Computed values

Crystal; Space group; System; Functional; Lowest optical phonon at the zone centre (negative if imaginary) [cm⁻¹]
rhombohedral CaHgSe2; R-3m, No. 166; -; PET-OMat-S+D3(BJ) (machine-learned potential); 63.72
Ti4Ru; I4/m; on the lattice of Zr4Ru; PET-MAD-S 1.6 (machine-learned potential); 19.01